Compound & Space group & Case & Theory & Remark & Result \\
\hline
Cd$_{2}$PbTe$_{3}$ & Pmn2$_{1}$ & neutral Cd$_{Te}$ (next to 1 Cd and 3 Pb), 24 atoms per supercell & hybrid DFT (HSE06) & - & theoretical widest gap in the density of states around E$_{F}$ 0.883 eV; theoretical E$_{LUMO}$ − E$_{HOMO}$ 0.883 eV \\
Bi$_{2}$Sb$_{4}$S$_{4}$Te$_{5}$ & - & Sn$_{Bi}$ (next to 2 S and 4 Te) in a sheet, sublattice concentration 1/4 & DFT (r2SCAN) & doubtful & electron work function 5.08 eV \\
CoCuIn3 & P3m1 & (11-20) surface, 6.6 Å film & vdW-DF3-opt1 & doubtful & electronic DOS in a window of about ±0.2 eV centered on the Fermi energy 0.648 states/eV per atom \\
LaMgNO & Pca2$_{1}$ & neutral Cu$_{i}$, 32 atoms per supercell & hybrid DFT (HSE06) & - & theoretical widest gap in the density of states around E$_{F}$ 1.726 eV; theoretical E$_{LUMO}$ − E$_{HOMO}$ 0.000 eV \\
InScRb$_{2}$Cl$_{6}$ & R$\bar{3}$ & - & hybrid DFT (HSE06) & - & cell parameter a 7.910 angstrom; length of lattice vector c 18.19 angstrom \\
Zn$_{2}$MgRb$_{2}$Se$_{4}$ & C2/m & - & DFT-PBEsol & - & atomic volume 25.7 Å3/atom \\
Ni2PdCd4 & I4/mmm & - & PET-OMat-S (machine-learned potential) & doubtful: the cell and its end members may not have kept one structure & ΔH$_{mix}$ relative to Pd$_{3}$Cd$_{4}$ (Immm) and Ni$_{3}$Cd$_{4}$ (Immm) 3.040 meV per atom \\
Rb9BaCu2Sb4 & P1 & far pair & AM05 & doubtful: the moment doesn't fit the electron count, so bands are partly filled on this k-mesh & theoretical widest gap in the density of states around E$_{F}$ 0.233 eV; theoretical E$_{LUMO}$ − E$_{HOMO}$ 0.000 eV \\